Computed values

When KAg2SbSe4 (I-42m) is calculated with r2SCAN, the average volume per atom is 28.9 Å³ per atom.